Calculated properties

MeNHNH2 adsorbed on bare Cu(111), undissociated, 1.14 molecules/nm² by vdW-DF2 → d_min(N_ads-Cu_surf) 2.31 Å